Simulation summary

GGA-PBEsol run on La3Al4Si6 [P-3m1], neutral Al vacancy (site 1 of 2), 52-atom cell finished: average DOS within approximately ±0.4 eV of the Fermi level = 0.324 states/eV per atom